crystal	space group	case	method	volume [Å³/atom]
tetragonal Pb2TiRuO6	#87	ε_[001] = +1.6%, uniaxial	r2SCAN meta-GGA	12.3